formula & system & functional & result \\
\hline
gaseous FeCl(CO)⁻ & triplet, anion of: carbonylchloroiron & ωB97X-D3(BJ) & Fe-Cl distance 2.210 Å; Fe-C distance 1.715 Å; C-Fe-Cl angle 180 degrees \\
gaseous FeCl2(CO)2⁻ & quartet, anion of: dicarbonyldichloroiron & ωB97X-D3(BJ) & Fe-Cl distance (center to ligand) 2.289 Å; Fe-C distance (center to ligand) 1.928 Å; C-Fe-C angle 87 degrees; C-Fe-Cl angle 110 degrees; Cl-Fe-Cl angle 124 degrees \\
gaseous FeCl(CO) & name: carbonylchloroiron & ωB97X-D3(BJ) & Fe-Cl distance 2.175 Å; Fe-C distance 1.833 Å; C-Fe-Cl angle 179 degrees \\
gaseous FeCl2(CO)⁺ & sextet, cation of: carbonyldichloroiron & ωB97X-D3(BJ) & Fe-Cl distance (center to ligand) 2.064 Å; Fe-C distance 2.225 Å; C-Fe-Cl angle 114 degrees; Cl-Fe-Cl angle 132 degrees \\